Calculated properties

Experiment gives Al2O3 (amorphous) an electron affinity of 3 eV. According to r2SCAN+D4, the (11-20) surface of Al2O3 (space group R-3) (7.2 Å film) has an electron affinity (EA) of 3.29 eV. According to EAM (force field), the (010) surface of TaWMo (space group Amm2) (4.5 Å film) has a surface energy of 2.23 J/m2. According to PBE, tetrapalladium sulfide(100) surface (space group P4̄2₁c, tetragonal) (10.1 Å thick film) has a workfunction of 4.69 eV. According to PBE+D3(BJ), the (10-10) surface of LiGaS2 (space group P-3m1) (9.2 Å film) has an ionization potential of 6.23 eV. At the PET-OMat-S (machine-learned potential) level, the neutral point defect Va_Ga in GaAl₂Sb₃ (space group Cm, monoclinic) (relative to the pure elements, supercell of 36 atoms) shows a ΔEf of 2.30 eV. At the PBE level, the point defect Te_Cl (site 2 of 2) in CsRbO₆Cl₂ (space group R3m, rhombohedral) (1/6 substitution) shows a theoretical widest band gap in the vicinity of the Fermi level of 4.007 eV and a theoretical E_LUMO − E_HOMO of 0.628 eV. At the PBE level, Pt₃PdSi₂ (space group C222, orthorhombic) shows an a of 5.617 Å, a unit-cell edge length b of 5.991 Å and a c lattice constant of 5.607 Å. According to PBE, InGaSe₂ (space group P4/mmm, tetragonal) has a density of states within about 0.2 eV of the Fermi energy of 0.386 states/eV per atom and an average vF of 8.440 10⁵ m/s. At the r2SCAN level, a 2D slab of 2H-WSSe (4-layer-thick film) (remark: doubtful) shows a workfunction of 3.34 eV. In experiments on bulk BeS (F-43m), the band gap is 5.5 eV. At the HSE06@PBE level, zinc-blende beryllium sulfide(110) surface (15.5 Å thick film) shows a theoretical band gap of 3.79 eV. At the r2SCAN level, NiAl₂(001) surface (space group Immm, orthorhombic) (8.0 Å thick film) shows a density of states within about 0.2 eV of the Fermi energy of 0.493 states/eV per atom. Experiment gives La2O3 (P-3m1) an electron affinity of 1.9 eV. At the PBE+D3 level, hexagonal lanthanum oxide(0001) surface (6.2 Å thick film) shows an electron affinity (EA) of 1.75 eV.